Computed values

When Mo_i in amorphous Hf$_{2}$Si$_{2}$O$_{5}$N$_{2}$ (q = 0 e, averaged over the simulation cells) is calculated with PBEsol on r2SCAN geometries (remark: not checked against measurements; a learned potential made the glass), the E$_{m}$ (10 Å, from lowest-energy site) is 2.76 eV.
We ran r2SCAN meta-GGA on Ir_i in amorphous SrTiO$_{3}$ (charge state q = +2, lowest-energy site per supercell, averaged over supercells) (remark: this method missed its lab check; a learned potential made the glass) and found that its shortest Ir–X distance (X = any atom) is 1.96 Å.
When the reaction Al-O + NH3 → Al-NH2 + H-O of one molecule with one Al-O bond in LaAlO$_{3}$ (amorphous) (one scissile bond (1.78 Å, chosen for a low TS), attacked Al center bound to 4 O, leaving-group O to 2 Al and 2 La at 99°, 109° and 136° to the scissile bond) is calculated with r2SCAN+rVV10 (remark: this method missed its lab check on reaction energies; a learned potential made the glass; other bonds change too; the search is unsure in glasses with a metal; includes a lasting rearrangement of the glass), the G(products) − G(reactants) at 25 °C with each gas at 1 bar is 0.82 eV, the G(products) − G(reactants) at 400 °C with each gas at 1 bar is 1.44 eV and the G(products) − G(reactants) at 900 °C with each gas at 1 bar is 2.21 eV.
When Cu impurity in Os-Al compound OsAl in Pm$\bar{3}$m (element-rich limits at μ$_{i}$ = μ$_{i}$(pure element) or where a vacancy formation energy reaches zero, other compounds neglected) is calculated with PBEsol on r2SCAN geometries (remark: the same calculation in r2SCAN missed its lab check; this route is in doubt), the Os-rich equilibrium activation enthalpy of diffusion via V_Os, with its most stable site as the zero of energy is 4.29 eV, the Os-rich equilibrium activation enthalpy of diffusion via V_Al, with its most stable site as the zero of energy is 6.63 eV, the Al-rich equilibrium activation enthalpy of diffusion via V_Os, with its most stable site as the zero of energy is 3.59 eV and the Al-rich equilibrium activation enthalpy of diffusion via V_Al, with its most stable site as the zero of energy is 8.75 eV.
When an In atom (bonded to 6 O; 3.77 Å from the defect) at an O vacancy holding one H (charge -1; as H on metal; the missing O was bonded to 1 In and 2 Zn; nearest metals Zn at 1.8 Å, Zn at 2.0 Å, In at 2.1 Å, In at 3.3 Å and Ga at 3.4 Å) in amorphous InGaZnO_x (In/Ga/Zn molar ratio 3/1/2) is calculated with HSE06 on r2SCAN geometries (remark: such values missed their lab check, which had only other elements; a learned potential made the glass; it may ionize in a larger cell; metals trap two of the electrons, and in HSE06 such forms are almost never as stable as charge +1), the ¹¹⁵In quadrupolar coupling constant C_Q is 233 MHz.
When an O atom (bonded to 1 Ga and 2 Zn; 3.28 Å from the defect) at an O vacancy holding two H (charge +2; as one H on metal and a hydroxyl; the missing O was bonded to 2 Ga and 1 Zn; nearest metals Zn at 1.7 Å, Ga at 1.8 Å, Ga at 3.0 Å, Ga at 3.1 Å and Ga at 3.6 Å) in amorphous Ga-Zn-O with Ga:Zn = 1:1 is calculated with HSE06 on r2SCAN geometries (remark: such values missed their lab check; a learned potential made the glass; includes a lasting rearrangement of the glass), the ¹⁷O quadrupole coupling constant (C_Q) is 4.30 MHz.
When gaseous SiI(NMe2)3 (name: tris(dimethylamino)iodosilane) is calculated with binary-encounter-Bethe (BEB) theory on Hartree-Fock orbitals with an ωB97M-V threshold (remark: not checked against measurements), the total electron-impact ionization cross section at 10 eV is 0.631 Å², the total electron-impact ionization cross section at 12 eV is 2.25 Å², the total electron-impact ionization cross section at 15 eV is 5.12 Å² and the total electron-impact ionization cross section at 20 eV is 11.5 Å².
We ran HSE06 hybrid DFT on the point defect Au$_{Ga}$ in α-gallium nitride (charge 0, spin 1, about Cs symmetry, nucleus: Ga with 4 N at 1.94 to 1.95 Å, 3.23 Å from the atom with the most spin) (remark: the ground state is unsure) and found that its ⁶⁹Ga quadrupolar coupling constant C$_{Q}$ is 6.85 MHz, its η$_{Q}$ is 0.01, its site spin magnetisation (Voronoi-cell integration) is 0.001 electrons, its s contribution to the site's PAW-sphere spin magnetisation is -0.003 electrons, its p-orbital spin population in the atom's PAW sphere is -0.004 electrons and its d contribution to the site's PAW-sphere spin magnetisation is 0.006 electrons.
We ran PBEsol ΔSCF on r2SCAN+rVV10 geometries on an N atom (in C3H8N; bonded to 2 C, and to Ti of the surface) of the adsorbed product of the step Zr(NEtMe)4 → Zr(NEtMe)3* + NEtMe* on clean (100)-oriented TiN surface (coverage = 0.86/nm2) (remark: its lab check passed, but had no case like this; the product may have lower forms; the hole is probably overscreened in this small cell) and found that its binding energy of the N 1s photoemission line (zero at the Fermi level, calibrated using one measured line) is 397.98 eV and its binding energy offset of the nitrogen 1s photoemission peak from the substrate's own peak is 0.55 eV.
When F$_{O}$–F$_{i}$ in monoclinic zirconia (-1 charge state, spin-1/2, at the O site with 3 Zr neighbors at an average distance of 2.09 Å, near-C1 symmetry) is calculated with r2SCAN on HSE06 geometries, the integrated spin density summed over all F sites is 0.03 electrons, the integrated spin density summed over all O sites is 0.24 electrons and the integrated spin density summed over all Zr sites is 0.73 electrons.
We ran RPBE on r2SCAN geometries on one impact of a neutral 50 eV Ar atom on amorphous SiO$_{2}$ bearing 2.1 trimethylsiloxy (OSiMe3) groups and 2.1 OH groups per nm² (along the normal, aimed 0.1 Å from the highest Si atom, closest distance of the line 1.55 Å to H 1.8 Å above the top and 1.67 Å to H 1.9 Å above the top, with the slab at 0 K, when the force on the projectile is greatest) (remark: not checked against measurements; one trajectory, not a mean; a learned potential made the glass) and found that its potential energy relative to the slab at rest and the projectile at infinity is 26.92 eV.
We ran RPBE//rev-vdW-DF2 on AlH3(N(CH3)3) adsorbed on Mo(110) precovered with 2.3 acac per nm² (1.75 nm² cell, acac: acetylacetonate) (remark: the same calculation in rev-vdW-DF2 missed its lab check on clean surfaces; it may split as it lands; the layer has a lower arrangement that the search missed) and found that its adsorption energy E$_{ads}$ (negative = bound) is -1.27 eV.
When the point defect K$_{Al}$ in wurtzite aluminum nitride in P6$_{3}$mc (charge -1, spin 1/2, about Cs symmetry, nucleus: Al with 4 N at 1.88 to 1.91 Å, 3.19 Å from the atom with the most spin) is calculated with HSE06 hybrid DFT (remark: the isotropic part lacks core polarization), the aluminum-27 A-tensor principal value closest to zero is 0.52 MHz, the intermediate-magnitude principal value of the ²⁷Al hyperfine tensor is 0.64 MHz and the largest-magnitude principal component of A(²⁷Al) is 2.73 MHz.
We ran r2SCAN+rVV10 on a surface O atom (bonded to H and 2 La, and to Hf of the adsorbate; donating an H bond to O; 0.1 Å above the adsorbate-free surface's top heavy atom) beside the adsorbed product of the step O-H* + Hf(NEtMe)4 → O-Hf(NEtMe)3* + HNEtMe on hydroxylated hexagonal La$_{2}$O$_{3}$(0001) surface at a coverage of 10.0 OH nm⁻² (coverage = 0.83/nm2) (remark: one of several forms of this termination; the surface is metastable, as it has a lower form; the product may have lower forms) and found that its O–H bond length is 0.97 Å, its minimum bond distance r$_{min}$(O–La) is 2.54 Å, its O-La bond length (max) is 2.70 Å, its O(surface)-Hf(adsorbate) bond distance is 2.19 Å and its H···acceptor distance of the hydrogen bond donated to O is 2.19 Å.
When Ta on Hf's site in HfO2 in Pca21 (charge -1, spin 1, about C1 symmetry, nucleus: O with 3 Hf at 2.11 to 2.22 Å and 1 Ta at 2.19 Å, 2.19 Å from the atom with the most spin) is calculated with HSE06 hybrid DFT (remark: the electron may be partly the host's own), the oxygen-17 hyperfine interaction tensor eigenvalue closest to zero is 0.33 MHz, the ¹⁷O principal hyperfine coupling constant (middle by magnitude) is -3.13 MHz, the oxygen-17 hyperfine interaction tensor eigenvalue farthest from zero is 4.92 MHz and the core-polarization contribution to the ¹⁷O isotropic hyperfine coupling constant is 1.43 MHz.
When the band of the O-H stretch of weakly hydrogen-bonded OH bonded to two Al and Hf (2 modes per cell) at the reacting site before the step O-H* + (O)2HfCl2* → (O)3HfCl* + HCl (earlier: HfCl4 binds at O-H and loses Cl as HCl, then the grafted group loses Cl as HCl to another O-H) on hydroxylated α-Al2O3(0001), with 15.3 bridging OH per nm² (1.4 nm² cell) is calculated with DFT (PBEsol), the average length of the stretching bonds is 0.983 Å.
We ran HSE06 on r2SCAN geometries on an O atom (neighbours Ga at 1.83 Å (which has 4 O), Ga at 1.88 Å (4 O), Ga at 2.02 Å (4 O); H at 2.23 Å; 2.1 Å from the defect) at an O vacancy holding one H (charge +1; as H on metal; the missing O was bonded to 3 Ga; nearest metals Ga at 1.7 Å, Ga at 1.9 Å, Ga at 2.3 Å, Ga at 3.0 Å and Ga at 3.7 Å) in amorphous Ga2O3 (remark: such values missed their lab check; a learned potential made the glass) and found that its ¹⁷O quadrupole coupling constant (C_Q) is 5.36 MHz and its asymmetry parameter η of the electric field gradient tensor is 0.37.
We ran rev-vdW-DF2 on CH$_{3}$ on Al/Ir-terminated IrAl(110) in the presence of preadsorbed fluorine (9.8 × 10¹⁴ atoms/cm²) (cell cross-section 1.02 nm^2) (remark: the surface itself rearranges; the layer rearranges into a higher form than its reference, and a lower one may exist; an adsorbed state may be short-lived; the layer has a lower arrangement that the search missed; the search may have missed a lower arrangement of the layer; may include a further rebuilding of the surface) and found that its minimum adsorbate–surface C–Ir distance is 2.24 Å, its minimum adsorbate–surface C–Al distance is 2.36 Å, its minimum adsorbate–surface H–Al distance is 2.03 Å and its largest C-H bond length inside the adsorbate is 1.13 Å.
When HBr adsorbed on bare 4H-SiC(11$\bar{2}$0) (associative (non-dissociative) adsorption at 0.93 nm⁻²) is calculated with r2SCAN+rVV10 (remark: at best metastable, as a reacted form is lower in r2SCAN+rVV10), the net charge of the adsorbed species by Bader partitioning is 0.03 e and the vacuum-level change caused by the adsorbate is -0.65 eV.
We ran DD-PBE0 on HSE06 geometries on the point defect Ni$_{Ti}$ in rutile (titanium dioxide) (charge -2, spin 1, about D2h symmetry, nucleus: Ni with 6 O at 2.04 to 2.05 Å, part of the defect and with the most spin) and found that its site spin magnetisation (Voronoi-cell integration) is 1.660 electrons.
When SiH$_{3}$Cl adsorbed on the Si-terminated (111) face of C54-type TiSi$_{2}$ after preadsorption of 8.8 Br atoms per nm² (cell cross-section 1.36 nm^2) is calculated with rev-vdW-DF2 (remark: this method missed its lab check on clean surfaces; the surface itself rearranges; the layer rearranges into a lower form than its reference; the search may have missed a lower arrangement of the layer; may include a further rebuilding of the surface; the layer is metastable), the adsorption energy E$_{ads}$ (negative = bound) is -0.31 eV.
When a single Ti adatom on bare InP(110) is calculated with rev-vdW-DF2 (remark: the same calculation in r2SCAN+rVV10 missed its lab check on metal adatoms; the adatom is metastable, as it's lower once it enters or rearranges the surface; it lies within the top layers, so is no ordinary adatom), the ΔE$_{ads}$ from the free atom (negative = exothermic) is -4.808 eV.
When a Ga dangling bond (backed by three N) near the interface of SiO2 on the polar faces of GaN (0.7 Å into the GaN from interface 1, the Ga face, (0001), of GaN against SiO2, total charge 0, reaction: Ga• + H2S → Ga-SH + H) is calculated with r2SCAN meta-GGA (remark: one path at one site in one model; a route with other bond changes is lower; the released atom ends up bonded, not free; more than one step, with one saddle converged; only H's modes are counted, with one too many at the saddle; not checked against measurements), the ΔE$_{ZPE}$‡ (forward, H) is -0.012 eV, the ΔE$_{ZPE}$‡ (forward, D) is -0.008 eV, the zero-point vibrational energy correction to the reverse activation barrier, ordinary hydrogen (¹H) is -0.122 eV, the ΔZPE‡_rev (D) is -0.087 eV, the reaction-energy shift from zero-point motion for ¹H is 0.111 eV and the zero-point energy correction to the reaction energy, with deuterium is 0.078 eV.
When sphalerite-structure GaN:Cr (8.33 at.% of cations) (cell and ions relaxed to zero stress, single Ga$_{44}$Cr$_{4}$N$_{48}$ SQS cell) is calculated with r2SCAN+rVV10, the average Bader charge of Ga is 1.65 e, the average Bader charge of Cr is 1.56 e and the average Bader charge of N is -1.64 e.
We ran harmonic transition-state theory on rev-vdW-DF2 on the reaction Hf(HCl)CpNCl2* → HfCpNCl2* + HCl* on Hf/N-terminated HfN(100) (remark: this method missed its lab check on barriers; an adsorbate's ring lies on the surface, and has nearly left its metal; freeing the products takes more than this barrier; only an estimate, as no saddle converged; a reactant or product has no intact minimum) and found that its 200 °C forward rate constant, log10(k/s⁻¹) is 10.5, its 300 °C forward rate constant, log10(k/s⁻¹) is 10.8 and its 400 °C forward rate constant, log10(k/s⁻¹) is 11.0.
We ran r2SCAN ΔSCF on HSE06 geometries on a Si atom (bonded to 1 H at 1.47 Å, 2 O at 1.61 to 1.62 Å and 1 N at 1.72 Å; 1.9 Å from the defect's centre; 4.6 Å into the amorphous Si4O5N2 from the other interface) at an O vacancy (charge +1; spin moment 1 μB; 4.7 Å into the amorphous Si4O5N2 from the interface) in a stack of (001)Si/Si$_{4}$O$_{5}$N$_{2}$ structure (remark: atoms' shifts narrowly missed their lab check; one small model of the interface; the mean of any spin-split line; atoms move off their sites; a bond of the stack has broken; the frozen core made Si's shifts 12% too large in test molecules) and found that its Si 2p core-level shift relative to the same atom in the defect-free structure is -0.71 eV.
We ran r2SCAN+rVV10 on Au_3 cluster on the clean NiAl(110) surface (lowest-energy structure found, unreacted with the surface) (remark: this method missed its lab check) and found that its E$_{b}$ = [n E$_{adatom}$/slab − E$_{cluster}$/slab − (n − 1) E$_{slab}$]/n is 0.08 eV, its energy to remove one atom from the cluster as an isolated adatom is 0.17 eV, its formation energy per atom relative to the bulk metal is 0.08 eV and its binding energy per atom relative to free atoms (positive = bound) is 3.74 eV.
We ran HSE06-D3(BJ)//r2SCAN+rVV10 with a CCSD(T) cluster correction on the etch step (*C)3CF + HF(g) → (*C)2CF2 + *CH (HF breaking the C-C back bond) on diamond(111), with one F on each top C atom (0.88 nm² cell) (remark: not checked against measurements) and found that its reactant adsorption energy (negative if bound) is -0.06 eV and its E(product) − E(separated reactants) is 8.27 eV.
When interstitial H near the amorphous SiO$_{2}$/β-Ga$_{2}$O$_{3}$(010) interface (1.6 Å into the amorphous SiO2 from interface 2, bonded to 1 O at charge +1, bonded to 1 Ga at charge -1, Fermi level at the VBM of β-Ga2O3, against H2 molecules) is calculated with HISS (remark: one site in one model; the H stays a proton, with its electrons on the stack's own atoms; not checked against measurements), the formation energy of the defect with charge q = 0 is 0.69 eV.
When an O atom (neighbours In at 2.07 Å (which has 4 O), In at 2.14 Å (5 O), In at 2.17 Å (5 O); 2.42 Å from the defect) at an O vacancy (charge 0; the missing O was bonded to 4 In; nearest metals In at 1.8 Å, In at 2.0 Å, In at 2.4 Å, In at 2.7 Å and In at 3.9 Å) in amorphous InGaZnO_x (In/Ga/Zn molar ratio 10/1/1) is calculated with r2SCAN with half a core hole (remark: such values missed their lab check; a learned potential made the glass), the O K-edge onset energy relative to that of the same atom in the defect-free cell is -0.49 eV and the O K-edge absorption centroid shift relative to the same atom without the defect is -0.34 eV.
When the reaction Mg* + 2 F* + CH3CN(g) → Mg vacancy + MgF2(CH3CN)(g) at a top Mg atom (originally bonded to 5 F) on MgF$_{2}$(110) (1.58 nm^2 surface supercell) is calculated with rev-vdW-DF2//r2SCAN+rVV10 (remark: not checked against measurements), the overall reaction energy, normalized per atom removed is 4.42 eV.
When SiH2I2 adsorbed on Si(100)-(2×1), with one NH2 and one H on each dimer, and every NH2 on the same side of the row (coverage 0.85 per nm², reacted: split into SiH2I (on N) and I (unbound), 1 I-Si bond opened) is calculated with ωB97M-V//r2SCAN+rVV10 (remark: not checked against measurements; other products may be lower), the reactive adsorption energy relative to the gas-phase molecule (negative = exothermic) is -0.85 eV.